First-principles data

Compound & Space group & System & Method & Remark & Result & lab value \\
\hline
Po$_2$Bi$_2$S & R$\bar{3}$m, No. 166 & free-standing 2D crystal, 1L & rev-vdW-DF2 & - & cleaving energy 0.34 J/m2 & - \\
Ag$_5$Al & P4/mmm, No. 123 & neutral Al vacancy defect ($\mathrm{Vac_{Al}}$), 24-atom cell, Ag-rich growth conditions & PBEsol & doubtful & E$_f$ 0.68 eV & - \\
Cd$_7$S$_4$Se$_3$ & R3, No. 146 & - & HSE06 & - & computed widest band gap in the vicinity of the Fermi level 0.715 eV; computed occupied-unoccupied gap 0.715 eV & - \\
ordered CuIn$_{0.5}$Al$_{0.5}$O$_2$ & Pmma, No. 51 & neutral Cu antisite on the In site ($\mathrm{Cu_{In}}$), calculated in a cell of 32 atoms & HSE06 & doubtful & computed widest band gap in the vicinity of the Fermi level 1.558 eV & - \\
Zr$_3$In$_2$Al & P4/mmm, No. 123 & (110) face, 8.7 Å slab & HSE06 & - & mean density of states in a window of roughly ±0.2 eV centred on E$_F$ 0.766 states/eV per atom & - \\
CaAl$_4$ & I4/mmm, No. 139 & (100) face, 8.6 Å slab & r²SCAN & - & work function φ 3.94 eV & - \\
PbCdBr$_2$I$_2$ & C2/m, No. 12 & free-standing 2D crystal, 2L & N12 & doubtful & reciprocal of the direction-averaged inverse hole effective mass 0.769 mₑ & - \\
3C-silicon carbide & F$\bar{4}$3m, No. 216 & Cd on the Si site ($\mathrm{Cd_{Si}}$), 1-in-27 replacement & r²SCAN+D3(BJ)-ATM & - & computed widest band gap in the vicinity of the Fermi level 0.743 eV; computed occupied-unoccupied gap 0.000 eV & undoped SiC (3C, F-43m): band gap 2.2 eV (298 K) \\
NbMo$_{11}$Al$_4$ & I$\bar{4}$2m, No. 121 & neutral Mo vacancy defect ($\mathrm{Vac_{Mo}}$) (site 1 of 3), calculated in a cell of 32 atoms & PBEsol & - & mean density of states in a window of roughly ±0.4 eV centred on E$_F$ 0.578 states/eV per atom & - \\
MgAuP & P3m1, No. 156 & neutral P vacancy defect ($\mathrm{Vac_{P}}$) (7-fold site), calculated in a cell of 24 atoms & PBEsol+D3(BJ) & doubtful & mean density of states in a window of roughly ±0.4 eV centred on E$_F$ 0.210 states/eV per atom & - \\
copper(II) molybdate-III & - & F on the O site ($\mathrm{F_{O}}$) (next to 1 Cu and 1 Mo), 1-in-16 replacement & r²SCAN & not the ground state & total spin moment m$_s$ of the cell 3 μB; highest spin moment of any atom 0.612 μB & - \\
Sc$_6$AlN$_7$ & Immm, No. 71 & - & PET-OMat-S+D3(BJ) (machine-learned potential) & - & formation energy from the elements -1.99 eV per atom & - \\
Ta5W & P4/mmm & (110) surface, 9.2 Å film & EAM (force field) & - & E$_{surf}$ 2.03 J/m2 & - \\
ordered Hf$_{0.5}$Zr$_{0.5}$As$_{0.5}$P$_{0.5}$ & R3m, No. 160 & (11$\bar{2}$0) face, 5.5 Å slab & r²SCAN & - & mean density of states in a window of roughly ±0.2 eV centred on E$_F$ 0.450 states/eV per atom & - \\
SrPdAuSn$_2$ & P4/nmm, No. 129 & (100) face, 7.0 Å slab & LDA & - & mean density of states in a window of roughly ±0.2 eV centred on E$_F$ 0.512 states/eV per atom & - \\
ordered Ga$_{0.375}$Al$_{0.625}$P$_{0.5}$As$_{0.5}$ & R3m, No. 160 & neutral As vacancy defect ($\mathrm{Vac_{As}}$) (next to 4 Al), calculated in a cell of 48 atoms & r²SCAN & doubtful & total spin moment m$_s$ of the cell 1 μB; highest spin moment of any atom 0.123 μB & - \\
RbTlO & C2/m, No. 12 & (110) face, 10.6 Å slab & SevenNet-l3i5 (machine-learned potential) & - & E$_{surf}$ 0.19 J/m2 & - \\
V3WRh8 & C2/m & - & r²SCAN+SOC & - & computed band-gap energy 0.00 eV & - \\
Cu$_2$TlInS$_4$ & I$\bar{4}$, No. 82 & - & r²SCAN50 & - & computed occupied-unoccupied gap 3.064 eV & - \\
SrLaNiO$_4$ & Cmcm, No. 63 & - & r²SCAN-L & - & mean density of states in a window of roughly ±0.4 eV centred on E$_F$ 0.171 states/eV per atom & - \\
NiCu & P6$_3$/mmc, No. 194 & - & r²SCAN & - & mean density of states in a window of roughly ±0.4 eV centred on E$_F$ 1.065 states/eV per atom & - \\
Ta$_5$Nb$_2$N$_7$ & P$\bar{6}$m2, No. 187 & vanadium on the Nb site, 12.5% V-doped & r²SCAN & - & cell parameter a 2.936 Å; cell length c 20.12 Å; mean dopant-site bond length (CN = 6) 2.196 Å; volume change per atom -0.660 % & - \\
Hf$_5$NbFe$_4$ & P4/mmm, No. 123 & (101) face, 6.1 Å slab & N12 & - & work function φ 3.65 eV & - \\
K2NiF4-type Sr$_2$VO$_4$ & - & La on the Sr site ($\mathrm{La_{Sr}}$), 1-in-10 replacement & PBEsol & - & mean density of states in a window of roughly ±0.4 eV centred on E$_F$ 0.278 states/eV per atom; DOS spin polarization near E$_F$ 71.64 %; total spin moment m$_s$ of the cell 5.264 μB; highest spin moment of any atom 0.878 μB & - \\
CsAcS$_2$ & R$\bar{3}$m, No. 166 & - & HSE06 & - & mean atomic volume 35.1 A^3/atom & - \\
FeNi$_5$Pt & Imm2, No. 44 & - & PBEsol & - & mean atomic volume 11.3 A^3/atom & - \\
Pd$_8$Sn & I4/mmm, No. 139 & - & LDA & - & mean density of states in a window of roughly ±0.2 eV centred on E$_F$ 1.094 states/eV per atom & - \\
ordered In$_{0.5}$Ga$_{0.5}$Se & Pmma, No. 51 & Cd on the In site ($\mathrm{Cd_{In}}$), 1-in-8 replacement & DD-r²SCANH & doubtful & total spin moment m$_s$ of the cell 0.500 μB; highest spin moment of any atom 0.085 μB & - \\
Nb4O5 & P42/nmc & Cu substituting for Nb, 1 in 16 & PBEsol & - & substitutional energy 3.42 eV & - \\
ordered Ga$_{0.25}$Al$_{0.75}$P$_{0.5}$As$_{0.5}$ & R3m, No. 160 & neutral F interstitial defect ($\mathrm{F_{i}}$), 32-atom simulation cell, with respect to the elemental phases & LDA & doubtful: it includes the strain energy of another functional's geometry & E$_f$ -2.43 eV & - \\
Mg3Y3PdAuCu & P3 & neutral Y interstitial, 27-atom cell, from the pure elements & HSE06 & doubtful: it includes the strain energy of another functional's geometry & E$_f$ 3.02 eV & - \\
LaThPt4Si4 & Cmmm & - & SevenNet-l3i5 (machine-learned potential) & - & formation energy from the elements -1.05 eV per atom & - \\